Calculated properties

- monoclinic VTcSe4 [Cm, no. 8]: r2SCAN+rVV10 reflectance (450 nm) 44 %, reflectance (550 nm) 40 %, reflectance (633 nm) 36 %, reflectance (650 nm) 37 %
- orthorhombic BaPd4P2 [Cmmm, no. 65]: DFT-r2SCAN reflectance (450 nm) 46 %, reflectance (550 nm) 44 %, reflectance (633 nm) 45 %, reflectance (650 nm) 46 %
- tetragonal Fe2TiSi [P4/mmm, no. 123]: DFT-r2SCAN nearest neighbours (Fe–Si) 2.45 Å, nearest neighbours (Fe–Ti) 2.45 Å
- Hf2CrIn [P4/mmm]: DFT-r2SCAN mean Bader basin volume (Hf) 16.9 Å³, mean Bader basin volume (Cr) 17.4 Å³, mean Bader basin volume (In) 24.8 Å³
- hexagonal SrBi4Si3O13 [P63, no. 173]: DFT-r2SCAN elastic constant (C11) 157 GPa, elastic constant (C12) 47.5 GPa, elastic constant (C13) 41.8 GPa, elastic constant (C33) 124 GPa, elastic constant (C44) 43.4 GPa
- monoclinic LiUIBr4 [C2/m, no. 12]: r2SCAN+U shifted to the HSE06 gap onset of direct absorption at 1 per μm 3.02 eV, calculated onset above band gap 0.26 eV, onset of direct absorption at 10 per μm 3.59 eV, direct absorption at 589 nm 0.00 per μm, efficiency of an ideal solar cell 0.5 μm thick by direct absorption 4.2 %
- tetragonal V3Fe2 [P4/mmm, no. 123]: DFT-r2SCAN mean Bader charge (V) 0.55 e, mean Bader charge (Fe) -0.82 e
- trigonal YGaIrO6 [P-31c, no. 163]: DFT-r2SCAN mean electron mass 2.00 m_e